Crystal  Case  Method  Remark  Result
amorphous In-Ga-Zn oxide (In:Ga:Zn = 1:3:2)  Zn atom (bonded to 4 O; 3.17 Å from the defect) at an O vacancy (charge 0; the missing O was bonded to 1 Ga and 3 Zn; nearest metals Zn at 1.2 Å, Ga at 1.4 Å, Zn at 3.0 Å, Zn at 3.2 Å and Ga at 3.2 Å)  r²SCAN  such values missed their lab check; a learned potential made the glass; includes a lasting rearrangement of the glass  ⁶⁷Zn NQCC (C_Q) 22.8 MHz; quadrupolar asymmetry parameter ηQ 0.49
In-Ga-Zn oxide (amorphous, 1:2:1 metal atomic ratio)  Zn atom (bonded to 4 O; 3.02 Å from the defect) at an O vacancy (charge +2; the missing O was bonded to 1 In and 2 Ga; nearest metals In at 2.4 Å, Ga at 2.4 Å, Zn at 2.7 Å, Zn at 2.8 Å and Zn at 3.0 Å)  HSE06 on r2SCAN geometries  such values missed their lab check; a learned potential made the glass  ⁶⁷Zn NQCC (C_Q) 19.4 MHz
amorphous In-Zn oxide (In:Zn = 1:3)  Zn atom (neighbours O at 1.99, 2.03, 2.03 and 2.06 Å; nearest metal Zn at 2.78 Å; 2.34 Å from the defect) at interstitial H (charge +1; as a hydroxyl; nearest metals Zn at 2.3 Å, Zn at 2.4 Å, Zn at 2.5 Å, Zn at 2.8 Å and In at 3.3 Å)  r²SCAN  such values missed their lab check; a learned potential made the glass; includes a lasting rearrangement of the glass  ⁶⁷Zn NQCC (C_Q) -10.8 MHz; quadrupolar asymmetry parameter ηQ 0.77
In-Ga-Zn oxide (amorphous, 1:3:6 metal atomic ratio)  Zn atom (bonded to 4 O; 3.07 Å from the defect) at an O vacancy holding one H (charge -1; as H on metal; the missing O was bonded to 1 In, 1 Ga and 2 Zn; nearest metals Zn at 1.6 Å, Zn at 1.8 Å, Ga at 2.2 Å, In at 2.3 Å and Zn at 2.6 Å)  r²SCAN  such values missed their lab check; a learned potential made the glass; it may ionize in a larger cell; metals trap two of the electrons, and in HSE06 such forms are almost never as stable as charge +1  ⁶⁷Zn NQCC (C_Q) 14.0 MHz; quadrupolar asymmetry parameter ηQ 0.57
amorphous In-Zn oxide (In:Zn = 1:2)  Zn atom (bonded to 4 O at 1.99 to 2.04 Å), defect-free, quenched sample 3  r2SCAN with semicore states  such values missed their lab check; a learned potential made the glass  ⁶⁷Zn NQCC (C_Q) -19.2 MHz
In-Ga-Zn oxide (amorphous, 2:3:1 metal atomic ratio)  Zn atom (bonded to 4 O; 2.65 Å from the defect) at interstitial H (charge -1; as a hydroxyl; nearest metals Zn at 2.3 Å, Zn at 2.4 Å, Ga at 2.5 Å, Ga at 2.6 Å and Zn at 2.7 Å)  r²SCAN  such values missed their lab check; a learned potential made the glass; metals trap two of the electrons, and in HSE06 such forms are almost never as stable as charge +1  ⁶⁷Zn NQCC (C_Q) -11.6 MHz; quadrupolar asymmetry parameter ηQ 0.81
amorphous In-Ga-Zn oxide (In:Ga:Zn = 1:4:1)  Zn atom (bonded to 4 O; to 5 O without the defect; 2.20 Å from the defect) at an O vacancy (charge 0; the missing O was bonded to 1 In, 1 Ga and 1 Zn; nearest metals Ga at 1.5 Å, In at 1.6 Å, Zn at 2.2 Å, Ga at 3.3 Å and Ga at 3.6 Å)  HSE06 on r2SCAN geometries  such values missed their lab check; a learned potential made the glass  ⁶⁷Zn NQCC (C_Q) -10.1 MHz
a-InZnO (In:Zn = 1:5)  Zn atom (bonded to 4 O; 3.72 Å from the defect) at an O vacancy (charge 0; the missing O was bonded to 1 In and 3 Zn; nearest metals Zn at 1.3 Å, Zn at 1.5 Å, Zn at 2.1 Å, In at 2.6 Å and In at 3.4 Å)  HSE06 on r2SCAN geometries  such values missed their lab check; a learned potential made the glass; includes a lasting rearrangement of the glass  ⁶⁷Zn NQCC (C_Q) 20.4 MHz
amorphous Ga-Zn oxide (Ga:Zn = 1:2)  Zn atom (bonded to 4 O at 1.90 to 2.17 Å), defect-free, quenched sample 5  r2SCAN with semicore states  such values missed their lab check; a learned potential made the glass  ⁶⁷Zn NQCC (C_Q) -28.7 MHz
a-GaZnO (Ga:Zn = 5:1)  Zn atom (bonded to 4 O; 3.89 Å from the defect) at an O vacancy holding one H (charge -1; as H on metal; the missing O was bonded to 2 Ga and 1 Zn; nearest metals Ga at 1.4 Å, Ga at 1.8 Å, Zn at 2.8 Å, Ga at 3.2 Å and Ga at 3.3 Å)  r²SCAN  such values missed their lab check; a learned potential made the glass; metals trap two of the electrons  ⁶⁷Zn NQCC (C_Q) 39.8 MHz; quadrupolar asymmetry parameter ηQ 0.38
In-Ga-Zn oxide (amorphous, 2:1:2 metal atomic ratio)  Zn atom (neighbours O at 1.98, 2.00 and 2.02 Å; H at 1.65 Å; nearest metal Ga at 2.94 Å; 1.65 Å from the defect) at an O vacancy holding one H (charge +1; as H on metal; the missing O was bonded to 1 Ga and 3 Zn; nearest metals Zn at 2.0 Å, Zn at 2.2 Å, Ga at 2.3 Å, Zn at 2.7 Å and Zn at 3.3 Å)  r²SCAN  such values missed their lab check; a learned potential made the glass  ⁶⁷Zn NQCC (C_Q) -18.1 MHz; quadrupolar asymmetry parameter ηQ 0.17
amorphous Ga-Zn oxide (Ga:Zn = 2:1)  Zn atom (bonded to 4 O; to 3 O without the defect; 3.77 Å from the defect) at an O vacancy holding one H (charge -1; as H on metal; the missing O was bonded to 2 Ga and 1 Zn; nearest metals Ga at 1.4 Å, Zn at 1.8 Å, Ga at 2.2 Å, Ga at 3.1 Å and Ga at 3.2 Å)  r²SCAN  such values missed their lab check; a learned potential made the glass; metals trap two of the electrons  ⁶⁷Zn NQCC (C_Q) -27.9 MHz; quadrupolar asymmetry parameter ηQ 0.40